Computed values

With HSE06 on r2SCAN+rVV10 geometries, we obtain for polar Pca2₁ ZrO2 containing Gd on 6.25% of cation sites together with compensating O-site vacancies on 1.56% of O sites ((111) film, +1% biaxial strain, one Zr30Gd2O63 SQS, lowest-barrier unconstrained switching path found, 32 f.u.) (remark: not checked against measurements) a polarisation switching barrier of 10.3 meV per formula unit.

With HSE06 on r2SCAN+rVV10 geometries, we obtain for wurtzite AlN with Mg on 8.33% of the cation sites and Ti on 8.33% of the cation sites (stress-free, one quasi-random Al40Mg4Ti4N48 cell, lowest unconstrained path found for polarization reversal in 48 formula units) (remark: not checked against measurements) a polarisation switching barrier of 75.8 meV per formula unit.

Calculations on polar o-Hf0.5Zr0.5O2 co-doped with cation-site Ta (3.12%) and anion-site N (1.56%) (cell relaxed to zero stress, single Zr16Hf15TaO63N SQS, lowest-energy polarization inversion path found with no imposed uniformity, 32 f.u.) with r2SCAN+rVV10 (remark: not checked against measurements) yield a polarisation switching barrier of 55.7 meV per formula unit.

Calculations on (Zn, Mo)-codoped w-AlN with Zn on 12.5% and Mo on 4.17% of cation sites (σ = 0, Al40Zn6Mo2N48 SQS (one configuration), homogeneous P reversal, wurtzite → h-BN-like → inverted wurtzite) with r2SCAN+rVV10 (remark: not checked against measurements; a structure has almost no gap, so the k-mesh may be too coarse) yield a polarisation switching barrier of 188.6 meV per formula unit and an energy difference between the reversed and initial states at fixed dopant positions of 4.8 meV per formula unit.

With PBEsol, we obtain for polar orthorhombic (Pca21) HfO2 with Lu on 3.12% of the cation sites and Ta on 3.12% of the cation sites (stress-free, one quasi-random Hf30LuTaO64 cell, uniform polarization reversal through the tetragonal structure) (remark: not checked against measurements) a polarisation switching barrier of 76.3 meV per formula unit, an energy difference between the reversed and initial states at fixed dopant positions of -1.0 meV per formula unit and a Psp (half the switching charge along c) of 54.3 μC/cm².

With PBEsol, we obtain for Hf0.5Zr0.5O2 in the polar orthorhombic Pca2_1 structure with Al replacing 12.5% and Ti replacing 6.25% of the cations, charge-balanced by vacancies on 3.12% of the O sites (zero stress, single Hf13Zr13Al4Ti2O62 SQS cell, homogeneous polarization switching with polar and spacer layers interchanged) (remark: not checked against measurements; a more distorted form of the stress-free polar phase is lower) a polarisation switching barrier of 30.0 meV per formula unit, an energy difference between the reversed and initial states at fixed dopant positions of -0.7 meV per formula unit and a Psp (half the switching charge along c) of 40.4 μC/cm².

Calculations on polar Pca2₁ ZrO2 containing Sm on 6.25% of cation sites together with compensating O-site vacancies on 1.56% of O sites (zero stress, one Zr30Sm2O63 SQS supercell, coherent switching path through the t-phase) with r2SCAN+rVV10 (remark: not checked against measurements) yield a polarisation switching barrier of 36.0 meV per formula unit, an energy difference between the reversed and initial states at fixed dopant positions of 24.3 meV per formula unit and a Psp (half the switching charge along c) of 47.3 μC/cm².

With LDA, we obtain for polar orthorhombic (Pca21) ZrO2 with Ca on 3.12% of the cation sites and compensating vacancies on 1.56% of the O sites ((001) film at +2% biaxial strain, one quasi-random Zr31CaO63 cell, uniform polarization reversal with oxygen crossing the cation planes, through Pbcm) (remark: not checked against measurements) a polarisation switching barrier of 128.8 meV per formula unit, an energy difference between the reversed and initial states at fixed dopant positions of -0.1 meV per formula unit and a Psp (half the switching charge along c) of 66.2 μC/cm².